First-principles data

formula  space group  functional  volume [Å³ per atom]
ZrCo2P2  I4/mmm  r²SCAN+rVV10  13
BaMg2SbBi  Cm  DFT (LDA)  32